First-principles data

orthorhombic TiPt4Zn3 (space group Pmma, No. 51) / r²SCAN / titanium electric field gradient (Vzz): -1.59 ×10²¹ V/m² / asymmetry parameter η of the Ti EFG tensor: 0.32 / absolute value of eQV_zz/h at the titanium nucleus: 9.49 MHz / maximum titanium nuclear quadrupole resonance (NQR) frequency: 2.01 MHz
tetragonal SrSc4Au5 (space group P4/mmm, No. 123) / r²SCAN / CIELAB lightness L*: 67 / CIELAB red-green coordinate a*: 11 / colour coordinate b*: 5 / colour coordinate C* (CIELAB): 12
rhombohedral CaBiO3 (space group R3, No. 146) / r²SCAN / ab-plane effective electron mass: 8.5 mₑ / electron effective mass along the c axis: 7.5 mₑ
hexagonal Sc6Sn2Ge (space group P-62m, No. 189) / r²SCAN / dNN(Sc–Ge): 2.76 angstrom / dNN(Sc–Sn): 2.95 angstrom
tetragonal Ag2BeSnS4 (space group I-42m, No. 121) / r²SCAN / ab-plane hole mass: 1.0 mₑ / hole effective mass along the c axis: 0.86 mₑ
monoclinic PmSmY2N4 (space group P2/m, No. 10) / r²SCAN / average electron effective mass: 0.18 mₑ
orthorhombic Nb3GaN (space group Cmcm, No. 63) / r²SCAN / average interband dielectric loss factor ε″ over the 800–2500 nm band: 36
monoclinic CrP2O7 (space group P21/c, No. 14) / r2SCAN+U shifted to the HSE06 gap / calculated absorption onset relative to the band gap: 0.41 eV / absorption threshold for vertical transitions at α = 10 μm⁻¹: 2.48 eV / direct absorption coefficient at 589 nm: 0.44 per μm / photovoltaic efficiency limit of a 0.5 μm film from direct optical transitions: 15.5 %
tetragonal Mg5NiZn4 (space group P4/mmm, No. 123) / r²SCAN / dNN(Mg–Ni): 2.66 angstrom / dNN(Mg–Zn): 2.77 angstrom
cubic MgPdAuGa (space group F-43m, No. 216) / r²SCAN / n(Ga 4p) per atom summed over filled states: 2.8 / band center ε_4p − EF of occupied Ga states: -3.72 eV
Sr3MgBr8 (space group C222) / r2SCAN+rVV10 / avg. Bader charge (Sr): 1.59 e / avg. Bader charge (Mg): 1.72 e / avg. Bader charge (Br): -0.81 e
rhombohedral NaY2US6 (space group R3, No. 146) / r2SCAN+rVV10 / electron DOS mass mde: 9.6 mₑ / CB effective density of states at room temperature: 7.4e+20 cm⁻³ / energy of the next same-spin conduction band above the lowest conduction band: 0.02 eV / energy distance to the bottom of the conduction band of opposite spin: 0.45 eV / hole DOS effective mass: 26 mₑ / NV (300 K): 3.4e+21 cm⁻³
monoclinic Ba4PdSI2 (space group P2/m, No. 10) / r2SCAN+rVV10 / formation energy from the elements: -1.55 eV per atom
monoclinic K2CuPt2O6 (space group C2/m, No. 12) / r2SCAN+U / E above hull: 0.0 meV per atom / mass density: 6.83 g/cc / SOC-corrected formation energy: -1.140 eV per atom
cubic Tl2AgRhF6 (space group Fm-3m, No. 225) / r²SCAN / average electron effective mass: 0.62 mₑ
tetragonal Fe4Rh5In (space group P4/mmm, No. 123) / r²SCAN / V/N: 14.1 Å^3/atom